Task: estimate the ωB97M-V//ωB97X-D3(BJ) result for gaseous GeCl3(OEt) (name: trichloro(ethoxy)germane).
Answer: energy change on structural relaxation of the anion after vertical electron attachment -1.50 eV

Task: estimate the ωB97M-V//ωB97X-D3(BJ) result for gaseous O2CH (name: the neutral radical of the formato ligand).
Answer: energy change on structural relaxation of the anion after vertical electron attachment -0.35 eV

Task: estimate the ωB97M-V//ωB97X-D3(BJ) result for gaseous Nb(NtBu)H (name: (tert-butylimido)hydridoniobium) (remark: a ground state's spin is unsure; spin-contaminated).
Answer: energy change on structural relaxation of the anion after vertical electron attachment -0.09 eV

Task: estimate the ωB97M-V//ωB97X-D3(BJ) result for gaseous BaI (name: barium monoiodide) (remark: the neutral has a lower form).
Answer: energy change on structural relaxation of the anion after vertical electron attachment -0.13 eV

Task: estimate the ωB97M-V//ωB97X-D3(BJ) result for gaseous Ta(NH2) (name: amidotantalum).
Answer: energy change on structural relaxation of the anion after vertical electron attachment -0.02 eV

Task: estimate the ωB97M-V//ωB97X-D3(BJ) result for gaseous OsH3 (name: osmium trihydride) (remark: a ground state's spin is unsure).
Answer: energy change on structural relaxation of the anion after vertical electron attachment -0.14 eV

Task: estimate the ωB97M-V//ωB97X-D3(BJ) result for gaseous WCp(CO) (name: carbonyl(cyclopentadienyl)tungsten) (remark: a ground state's spin is unsure; spin-contaminated; the ion may have a lower form).
Answer: energy change on structural relaxation of the anion after vertical electron attachment 0.05 eV

Q: What does ωB97M-V//ωB97X-D3(BJ) give for gaseous TaCl3Br (name: bromotrichlorotantalum) (remark: a ground state's spin is unsure)?
A: The energy change on structural relaxation of the anion after vertical electron attachment is -0.29 eV.

Task: estimate the ωB97M-V//ωB97X-D3(BJ) result for gaseous Ru(CNMe) (name: (methyl isocyanide)ruthenium) (remark: spin-contaminated).
Answer: energy change on structural relaxation of the anion after vertical electron attachment -0.36 eV

Task: estimate the ωB97M-V//ωB97X-D3(BJ) result for gaseous ZrH2Cl (name: chlorodihydridozirconium) (remark: a structure keeps a stray imaginary mode; a ground state's spin is unsure).
Answer: energy change on structural relaxation of the anion after vertical electron attachment -0.16 eV

Task: estimate the ωB97M-V//ωB97X-D3(BJ) result for gaseous Mo(CNMe) (name: (methyl isocyanide)molybdenum) (remark: a ground state's spin is unsure; spin-contaminated).
Answer: energy change on structural relaxation of the anion after vertical electron attachment -0.03 eV

Task: estimate the ωB97M-V//ωB97X-D3(BJ) result for gaseous AuCl(PH3) (name: chloro(phosphine)gold) (remark: the ion may have a lower form).
Answer: energy change on structural relaxation of the anion after vertical electron attachment -0.08 eV